ScGaN2 (P4/mmm) by r²SCAN -> volume per atom 10.5 Å^3/atom